With SG4, we obtain for monoclinic Hf₂ZrPtSe₇Te [Pm, #6] (remark: doubtful: it includes the strain energy of another functional's geometry) an energy of mixing from Hf2Zr2Se7Te and Hf2Pt2Se7Te in the Pm structure of 24.88 meV/atom.